Simulation summary

We ran DFT (LDA) on the (11-20) face of Al4P2AsSb (R3m) (film thickness 10.1 Å) (remark: doubtful: it includes the strain energy of another functional's geometry) and found that its surface energy is 0.80 J/m². We ran PBE+U on ZrTiO4 (I-4m2) and found that its volume is 13.3 Å³/atom. We ran DFT (r2SCAN) on CaTiO2Te (P3m1) and found that its DOS near E_F (about ±0.2 eV) is 0.183 states/eV per atom. When the (11-20) surface of CdHgSSe (R3m) (4.3 Å film) is calculated with DFT-PBE, the electron affinity is 4.12 eV.